Simulation summary

When a (010)-oriented surface of Ag2CdSiSSe3 in No. 8 (8.2 Å film) is calculated with LDA, the calculated band gap is 1.1 eV.

We ran r2SCAN on VCoSi in R-3m and found that its formation energy is -0.2 eV per atom.

When an As_Sb (q = 0) center in Ga4PAs2Sb in No. 111 (32-atom cell, from the pure elements) is calculated with r²SCAN+D3(BJ)-ATM (remark: doubtful: it includes the strain energy of another functional's geometry), the formation energy is -0.6 eV.

We ran r2SCAN on a (10-10)-oriented surface of PdFeTe2 in No. 164 (10.3 Å film) and found that its magnetic moment is 0.8 μB per atom.